Computed values

crystal, space group, system, functional, result
α-As2Te3, -, "vanadium dopant on a Te site (site 1 of 3), 8.33% V", rVV10, cell length a 13.14 angstrom; lattice constant b 4.201 angstrom; unit-cell edge length c 10.82 angstrom; average bond length at the dopant site (3 nearest neighbors) 2.672 angstrom; atomic volume change ΔΩ/Ω0 -4.286 %
Co12NbTaW2, #25, -, r2SCAN meta-GGA, cell length a 4.100 angstrom; lattice constant b 5.094 angstrom; unit-cell edge length c 8.838 angstrom
S6Se2Ta3W, #44, -, r²SCAN+D3(BJ), cell length a 3.320 angstrom; lattice constant b 24.64 angstrom; unit-cell edge length c 5.740 angstrom
hexagonal GePd2, -, "Bi_Ge (site 1 of 2), 16.7% Bi", r2SCAN meta-GGA, cell length a 6.984 angstrom; unit-cell edge length c 3.345 angstrom; average bond length at the dopant site (9 nearest neighbors) 2.733 angstrom; atomic volume change ΔΩ/Ω0 4.388 %